Calculated properties

r2SCAN, calibrated gives Pd$_3$Sn$_4$ (C2/m) (element: Sn) an isomer shift of ¹¹⁹Sn of 2.07 mm/s.
r2SCAN, calibrated predicts that Ru$_{63}$Sn (Fmm2) (element: Sn) has an isomer shift of ¹¹⁹Sn of 1.23 mm/s.
r2SCAN, calibrated gives ZrSnTe$_4$ (Cmc2$_1$) (element: Sn) an isomer shift of ¹¹⁹Sn of 2.51 mm/s.
r2SCAN+rVV10, calibrated gives Na$_2$HgSnS$_4$ (I-4) (element: Sn) an isomer shift of ¹¹⁹Sn of 1.28 mm/s.